Crystal & Case & Theory & Minimum O(molecule)–Ti(surface) distance [Å] & Minimum H(molecule)–O(surface) distance [Å] & Percentage elongation of the most stretched O-H bond of the adsorbate [%] & net Bader charge of the adsorbed molecule [e] \\
\hline
TiN(100) (clean surface) & H2O adsorbed on a full inhibitor layer of acetylacetone (enol) (bound by Hacac → C5H7O2* + ½ H2; 3.4 per nm²), supercell area of 1.78 nm² & r2SCAN+rVV10 & 2.12 & 1.67 & 4 & 0.02 \\